Computed values

Q: What does PBEsol give for GaAlO3 in R-3, #148?
A: The ΔH_f is -2.5 eV/atom.

Q: What does SCAN give for SrPtZn in P63/mmc?
A: The ΔH_f is -0.8 eV/atom.